Computed values

## amorphous InGaZnO4 of low density (4.75 g/cm³), O atom (bonded to 2 In and 1 Ga; 3.32 Å from the defect) at an O vacancy (charge +2; the missing O was bonded to 1 In and 2 Ga; nearest metals Ga at 1.9 Å, Ga at 2.0 Å, In at 2.4 Å, Ga at 3.3 Å and Ga at 3.5 Å)
LAK on r2SCAN geometries results
remark: such values missed their lab check; a learned potential made the glass
¹⁷O quadrupolar coupling constant C_Q: 4.18 MHz